Calculated properties

Q: What does rev-vdW-DF2 give for an ordered monolayer of the alcohol C10H5F17O (R-OH → RO* + ½ H2, R = 1H,1H,2H,2H-perfluorodecyl) on bare Pt(111) (3.75 molecules per nm², 1 per cell) (remark: not checked against measurements)?
A: The per-molecule reaction energy ΔEr (from the uncoated surface and gaseous reactant, ΔEr < 0 favorable) is -0.16 eV, the SAM formation energy per area vs the unfunctionalized surface and gas-phase precursor (favorable when negative) is -0.6 eV/nm² and the surface work function prior to functionalisation is 5.99 eV.

Q: What does r2SCAN give for a Zn atom (bonded to 4 O; 3.87 Å from the defect) at interstitial H (charge -1; as a hydroxyl; nearest metals Zn at 2.4 Å, Zn at 2.5 Å, Zn at 2.6 Å, Zn at 2.6 Å and Ga at 3.2 Å) in a-GaZnO (Ga:Zn = 1:2) (remark: not checked against measurements; a learned potential made the glass; metals trap two of the electrons, and in HSE06 such forms are almost never as stable as charge +1; includes a lasting rearrangement of the glass; without the cell's charged background, about 0.2 eV higher per unit of positive charge; with the core hole its sign may differ)?
A: The ΔEB(Zn 1s, initial state) with respect to the pristine-film Zn average is -0.08 eV and the initial-state Zn 1s core-level binding energy shift relative to the same atom in the defect-free structure is 0.03 eV.

Task: estimate the HISS result for interstitial Zn near the interface of a-SiO2 on a-InGaZnO4 (interface model 2) (0.7 Å into the amorphous SiO2 from interface 1, bonded to 4 O at charge +2, bonded to 4 O at charge 0, Fermi level at the VBM of amorphous InGaZnO4, against hcp Zn) (remark: one site in one model; a hybrid's energy for a metal is a doubtful reference; not checked against measurements).
Answer: ΔEf, charge state +1 -2.67 eV

Q: What does PBEsol on HSE06 geometries give for La on Zr's site next to Sc on Zr's site in monoclinic ZrO2 in P21/c (charge -1, spin 1/2, about C1 symmetry, nucleus: Zr with 7 O at 2.02 to 2.37 Å, 2.09 Å from the atom with the most spin) (remark: this charge is never the stable one; the isotropic part is numerically unsure by about 3 MHz; the isotropic part lacks core polarization)?
A: The isotropic hyperfine parameter a for zirconium-91 is 9.46 MHz.

Task: estimate the rev-vdW-DF2 + harmonic transition-state theory result for outdiffusion of carbon at the ZrSi2(021) surface with Si termination (a, b, c with c < a < b, 1.6 atoms of C per nm², segregation from the most stable site ≤ 2.58 Å deep to the most stable surface site) (remark: not checked against measurements; a host atom moved far off its site).
Answer: log₁₀(k/s⁻¹) at 200 °C 2.1, log₁₀(k/s⁻¹) at 300 °C 4.0 and log₁₀(k/s⁻¹) at 400 °C 5.3

Task: estimate the PBEsol result for the band of the O-H stretch of weakly hydrogen-bonded OH bonded to two Al (the higher in wavenumber of 2 such; one mode per cell) at the reacting site before the step O-SiMe3* + AlMe3 → O-AlMe2* + SiMe4 (earlier: SiMe3(NMe2) binds at O-H and loses NMe2 as HNMe2) on hydroxylated α-Al2O3(0001) with a bridging OH density of 15.3 nm⁻² (cell area 1.4 nm²).
Answer: average length of the stretching bonds 0.967 Å

Task: estimate the PBEsol ΔSCF on HSE06 geometries result for an O atom (bonded to 2 Zr at 2.11 to 2.41 Å and 2 Hf at 2.16 to 2.27 Å; 2.2 Å from the defect's centre; 5.1 Å into the orthorhombic Hf0.5Zr0.5O2 from the interface) at an O vacancy (charge +2; 5.9 Å into the orthorhombic Hf0.5Zr0.5O2 from the interface) in a stack of o-Hf0.5Zr0.5O2(100)/a-SiO2 heterostructure (remark: atoms' shifts narrowly missed their lab check; one small model of the interface; the alloy is an ordered stand-in).
Answer: O 1s core-level shift from the average line within undefected orthorhombic-phase Hf0.5Zr0.5O2 0.70 eV, ground-state part of the O 1s core-level binding-energy shift vs. the average line in pristine orthorhombic Hf0.5Zr0.5O2 0.79 eV and O 1s final-state shift relative to the mean line of the defect-free orthorhombic Hf0.5Zr0.5O2 interior -0.09 eV

Q: What does PBEsol on r²SCAN+rVV10 geometries give for rock-salt MgO with 2 Cd for Mg in 16 formula units (one quasi-random cell, stress-free, space group Fmmm, pseudocubic axes a ≤ b ≤ c) (remark: this method missed its lab check)?
A: The electronic dielectric constant along a is 3.49, the ion-clamped dielectric constant along b is 3.49 and the ε^∞_cc is 3.49.

Task: estimate the r2SCAN result for a Ni_Hf center in HfSiO4 in I41/amd, tetragonal (most favourable atomic arrangement for each defect charge) (remark: one charge would lose its carrier to a band; not checked against measurements).
Answer: (0/-) charge transition level above the VBM -0.44 eV, pressure coefficient of the (0/-1) charge transition level with respect to the valence band edge -24 meV/GPa and rate of change with pressure of EC − ET for the (0/-1) level 48 meV/GPa

Q: What does r²SCAN on HSE06 geometries give for the Li_i–Al_Si complex in quartz (SiO2) in P3221, trigonal (charge -1, spin 1/2, about C1 symmetry, nucleus: O with 2 Si at 1.60 to 1.63 Å, 3.63 Å from the atom with the most spin) (remark: this charge is never the stable one)?
A: The oxygen-17 quadrupole coupling constant (QCC) is -5.07 MHz and the spin density integrated over the atom's Voronoi cell is 0.035 electrons.

Task: estimate the transition-state theory on rev-vdW-DF2//r²SCAN+rVV10 result for the reaction Si-H* + AlMe3 → Si-Me* + AlHMe2 (ligand's swap with surface hydrogen) on Si(100)-(2×1), with one H on each dimer atom (1.18 nm² cell) (remark: not checked against measurements).
Answer: log10 of the rate constant (s⁻¹) for reaction from the adsorbed state at 300 °C 3.7 and log10 of the rate constant (s⁻¹) for reaction from the adsorbed state at 400 °C 4.9

Q: What does r2SCAN give for the S_C–Mg_Si complex in 4H-SiC (most favourable atomic arrangement for each defect charge) (remark: not checked against measurements)?
A: The (+/0) charge transition level above the VBM is 0.24 eV, the pressure coefficient of the (+1/0) charge transition level with respect to the valence band edge is 1 meV/GPa and the rate of change with pressure of EC − ET for the (+1/0) level is 2 meV/GPa.

Q: What does DD-RSH-CAM + a hydrogenic model with r²SCAN's band mass give for a Hf_Bi center in rhombohedral Bi2Se3 in R-3m, rhombohedral (remark: spin-orbit coupling matters here, and is left out; less sure for a partly filled d or f shell; this method missed its lab check)?
A: The (+/0) charge transition level above the VBM is 0.75 eV and the (+/0) charge transition level below the CBM is 0.00 eV.

Q: What does PBEsol give for P lattice diffusion in bcc Mo (remark: the same calculation in r2SCAN missed its lab check)?
A: The energy barrier for migration of the pair formed by P on a Mo site and a Mo vacancy is 1.21 eV and the migration barrier of the P interstitial or interstitialcy is 0.30 eV.

Task: estimate the HSE06 result for C on Si's site near the interface of SiO2 on Si3N4 (1.8 Å into the amorphous SiO2 from interface 2, at a site bonded to 1 N + 3 O) (remark: one site in one model; shallow levels aren't counted; includes a wider rearrangement of the stack; its depth differs with its charge).
Answer: lowest-formation-energy charge state with the Fermi level at the valence band edge of amorphous Si3N4 0.00 e and equilibrium charge state at EF = EC in a-Si3N4 -2 e

Task: estimate the PBEsol on HSE06 geometries result for the W_Hf–Ca_Hf complex in m-HfO2 (charge -1, spin 1/2, about C1 symmetry, nucleus: Ca with 7 O at 2.20 to 2.41 Å, part of the defect, 3.28 Å from the atom with the most spin) (remark: the isotropic part lacks core polarization).
Answer: a_iso for calcium-43 -2.51 MHz and anisotropic ⁴³Ca hyperfine constant b (A∥ = a + 2b) -0.30 MHz

Task: estimate the LAK on r²SCAN geometries result for an O atom (neighbours In at 2.21 Å (which has 5 O), In at 2.29 Å (5 O), In at 2.31 Å (5 O), In at 2.39 Å (5 O); 1.84 Å from the defect) at an O vacancy (charge +2; the missing O was bonded to 4 In and 1 Zn; nearest metals In at 2.3 Å, In at 2.3 Å, Zn at 2.4 Å, In at 2.4 Å and In at 2.5 Å) in amorphous In-Zn oxide (In:Zn = 2:1) (remark: such values missed their lab check; a learned potential made the glass).
Answer: oxygen-17 quadrupolar coupling C_Q -1.63 MHz and asymmetry parameter of the nuclear quadrupole interaction 0.75

Task: estimate the HSE06 result for Se on Sb's site in GaAlSb2 in P-4m2 (an ordered alloy, with the pure elements as reservoirs) (remark: not checked against measurements).
Answer: formation energy with the Fermi level at midgap -0.41 eV, most stable charge state with the Fermi level at midgap 1 e and formation energy at the VBM for charge state +1 -0.96 eV

Task: estimate the HSE06 result for the V_O–Zr_La complex in A-La2O3 (charge 0, spin 1/2, on the O site with 4 La at a mean 2.39 Å, about Cs symmetry, nucleus: Zr with 4 O at 2.06 to 2.24 Å, part of the defect and with the most spin) (remark: this charge is never the stable one).
Answer: spin density integrated over the atom's Voronoi cell 0.122 electrons, PAW-sphere s spin population of the atom -0.003 electrons, p-projected spin magnetization within the atom's PAW sphere 0.002 electrons and integrated d spin density inside the atomic PAW sphere 0.052 electrons

Task: estimate the r2SCAN result for monoclinic ZrO2, space group P21/c, doped with erbium (6.25% of cation sites) and containing 1.56% compensating oxygen vacancies (epitaxial constraint: polar phase (111), biaxial strain +2%, orientation of lowest energy for this phase, 1 SQS, Zr30Er2O63) (remark: not checked against measurements).
Answer: energy difference from the polar Pca2_1 film, E − E_film(Pca2_1) -5.1 meV per formula unit

Q: What does rev-vdW-DF2 give for Hf(CpH)(NH2)Cl2 adsorbed on Hf/N-terminated HfN(100)?
A: The net Bader charge of the adsorbate is -1.06 e, the ΔΦ_ads at an area of 1.03 nm² per adsorbate is 0.57 eV and the highest harmonic vibrational frequency of the adsorbate is 3444 cm⁻¹.

Task: estimate the PBEsol ΔSCF on r²SCAN+rVV10 geometries result for a Cl atom (bonded to Al of the surface) of reacted SiHCl3 (split into Cl2HSi (on Al and N) and Cl (on Al)) on clean (10-10)-oriented AlN surface (adsorbed at an areal density of 1.08/nm²) (remark: its lab check passed, but had no case like this; other products may be lower).
Answer: Cl 2p3/2 binding energy (referenced to the vacuum level of the adsorbate-free surface, calibrated to one measured line) 203.90 eV

Q: What does HSE06 on r²SCAN geometries give for an O atom (bonded to 2 In and 1 Ga; to 3 In and 1 Ga without the defect; 2.47 Å from the defect) at an O vacancy holding one H (charge -1; as H on metal; the missing O was bonded to 1 In and 2 Ga; nearest metals Ga at 1.6 Å, In at 1.7 Å, Ga at 2.1 Å, In at 3.5 Å and In at 3.6 Å) in amorphous multicomponent oxide with In, Ga and Zn cations in a mole ratio of 4:1:1 (remark: such values missed their lab check; a learned potential made the glass; it may ionize in a larger cell; metals trap two of the electrons, and in HSE06 such forms are almost never as stable as charge +1)?
A: The oxygen-17 quadrupolar coupling C_Q is 3.96 MHz.

Task: estimate the r2SCAN result for a Zn atom (bonded to 4 O; 3.20 Å from the defect) at an O vacancy holding one H (charge -1; as H on metal; the missing O was bonded to 4 Zn; nearest metals Zn at 1.7 Å, Zn at 1.8 Å, Zn at 2.3 Å, Zn at 3.2 Å and Zn at 3.4 Å) in amorphous In-Zn oxide (In:Zn = 1:2) (remark: such values missed their lab check; a learned potential made the glass; it may ionize in a larger cell; metals trap two of the electrons, and in HSE06 such forms are almost never as stable as charge +1; includes a lasting rearrangement of the glass).
Answer: C_Q(⁶⁷Zn) -16.0 MHz and asymmetry parameter of the nuclear quadrupole interaction 0.87

Q: What does rev-vdW-DF2 give for the band of the symmetric Si-H stretch of SiH2 bonded to two O (one mode per cell) at the reacting site after the step O-SiH2(NEt2)* + H2O → O-SiH2(OH)* + HNEt2 (earlier: SiH2(NEt2)2 binds at O-H and loses NEt2 as HNEt2) on a-InGaZnO4 surface at a coverage of 6.9 OH/nm² (cell area 1.2 nm²) (remark: such values missed their lab check in r2SCAN+rVV10; one small patch, and a learned potential made the glass; the product may have lower forms)?
A: The harmonic vibrational frequency is 2091 cm⁻¹.

Q: What does ωB97X-D3(BJ) give for the gas-phase protolysis Ir(EtCp)(CO)2 + HCl → IrCl(CO)2 + EtCpH (EtCpH: 1-ethylcyclopentadiene)?
A: The new Ir–Cl bond length in the first product is 2.23 Å, the MBO(Ir–Cl) for the new bond in the first product is 0.98, the Hirshfeld charge q(Ir) in the first product is 0.11 e, the d(H–C) of the new bond in the second product is 1.11 Å and the Mayer's bond order for the new hydrogen-carbon bond in the second-listed product is 0.92.

Task: estimate the ωB97M-V/SMD//B3LYP-D4 result for H3PO4 attack on a Ga(OH)2(H2O)-PH2 cluster representing GaP with Ga–P bond rupture in aqueous medium (no additional explicit H2O molecules, 1 mol/L etchant, path in which the incoming group first binds to the metal) (remark: this method missed its lab check; the metal has fewer neighbors than in many solids, so may react far more easily than its film; the metal may hold too few waters; ωB97M-V's barriers on metals are below measured ones).
Answer: Gibbs energy of activation at 25 °C taken as the largest increase from the reactants or any preceding minimum 64.0 kJ/mol and log₁₀(k_TST/s⁻¹) per bond (25 °C, [etchant] = 1 M) 1.6

Task: estimate the PBEsol ΔSCF on r²SCAN+rVV10 geometries result for a Hf atom (in C11H13Hf; bonded to 11 C, and to F of the surface) of reacted HfCp2Me2 (split into C11H13FHf (with F from the slab, with no bond to the surface) and CH3 (on Si)) on (0001) surface of β-Si3N4 with 6.0 F/nm² and 6.0 NH/nm² (adsorbed at an areal density of 0.67/nm²) (remark: its lab check passed, but had no case like this; its calibration, in a metal, may not carry over; other products may be lower; less sure for a transition metal in a compound).
Answer: Hf 4f7/2 binding energy (referenced to the vacuum level of the adsorbate-free surface, calibrated to one measured line) 21.21 eV

Task: estimate the r²SCAN on HSE06 geometries result for interstitial vanadium in zinc-blende Si0.5Ge0.5 in F-43m, cubic (an ordered alloy, charge 0, spin 1/2, about C3v symmetry, nucleus: Si with 4 Ge at 2.38 to 2.42 Å and 1 V at 2.53 Å, 2.53 Å from the atom with the most spin) (remark: the ground state is unsure; the isotropic part lacks core polarization).
Answer: A_iso(²⁹Si) 41.1 MHz and anisotropic ²⁹Si hyperfine constant b (A∥ = a + 2b) -0.90 MHz

Task: estimate the r²SCAN + transition-state theory result for H_i in a-In-Sn-O (In:Sn = 9:1) (realization no. 4 of the 153-atom cell) (remark: a learned potential made the glass; the activation energy is too high, to judge by measurements on In-Ga-Zn oxides).
Answer: Arrhenius Ea of defect diffusivity D, charge +1, 100–400 °C 1.10 eV and log10 D0 (cm²/s), q = +1, 100–400 °C -2.7

Q: What does r2SCAN give for a Ga atom (bonded to 4 O; 3.05 Å from the defect) at an O vacancy with one H 3.6 Å away (charge -1; as H on metal; the missing O was bonded to 1 Ga and 3 Zn; the metals nearest to the vacant site are Zn at 1.2 Å, Ga at 1.6 Å, Zn at 2.4 Å, Ga at 3.0 Å and Ga at 3.5 Å) in amorphous multicomponent oxide with In, Ga and Zn cations in a mole ratio of 1:3:2 (remark: not checked against measurements; a learned potential made the glass; metals trap two of the electrons, and in HSE06 such forms are almost never as stable as charge +1; without the cell's charged background, about 0.2 eV higher per unit of positive charge; with the core hole its sign may differ)?
A: The ΔEB(Ga 1s, initial state) with respect to the pristine-film Ga average is 0.17 eV and the initial-state Ga 1s core-level binding energy shift relative to the same atom in the defect-free structure is 0.20 eV.

Q: What does ωB97M-V//ωB97X-D3(BJ) give for the PtF6···(CH3)2NNH2 reactant complex on the gas-phase protonolysis pathway to Pt(CH3N(CH3)NH)F5 + HF (triplet state) (remark: not checked against measurements; strong spin-orbit coupling is left out)?
A: The H − H(separated reactants) at 298 K is -373.5 kJ/mol.